compound & case & functional & remark & energy of the proposed path's top relative to the gas-phase reactant [eV] \\
\hline
SiH2Cl2* → SiHCl2* + H* on Ru/Si-terminated CsCl-type RuSi(110) with 12.3 O/nm² preadsorbed & lateral cell area: 0.97 nm² & rev-vdW-DF2 & this method missed its lab check on clean surfaces' barriers; the layer has a lower arrangement that the search missed; the surface itself rearranges; the search may have missed a lower arrangement of the layer; may include a further rebuilding of the surface; any barrier to entering the layer is left out; no saddle, and the path may rise further & 0.06 \\
the reaction Al(CH3)2Cl* → Al(CH3)Cl* + CH3* on Al-terminated Al3Ti(110) precovered with 3.6 CH3CH(CH3)O per nm² & 1.4 nm² cell & rev-vdW-DF2 & this method missed its lab check on clean surfaces' barriers; the layer rearranges into a higher form than its reference, and a lower one may exist; no saddle, and the path may rise further & -0.55 \\
the reaction SiBr2I2* → SiBr2I* + I* on Si-terminated TiSi(210) (axes b < c < a) & - & rev-vdW-DF2 & this method missed its lab check; it probably has a faster way to split; no saddle, as the path falls straight to the products; further bonds break past the saddle & -2.19 \\
the reaction AlH(CH3)2* → Al(CH3)2* + H* on Al/Ir-terminated IrAl(110) precovered with 2.9 PF3 per nm² & 1.02 nm² cell & r²SCAN+rVV10//rev-vdW-DF2 & the same calculation in rev-vdW-DF2 missed its lab check on clean surfaces' barriers; no saddle, as the path falls straight to the products & -2.96 \\
NbF5(ads) → NbF4(ads) + F(ads) on Si-terminated NbSi2(10-12) at an F precoverage of 13.7 nm⁻² & lateral cell area: 1.53 nm² & RPBE//rev-vdW-DF2 & the surface itself rearranges; the layer rearranges into a higher form than its reference, and a lower one may exist; may include a further rebuilding of the surface; no saddle, and the path may rise further & 4.59 \\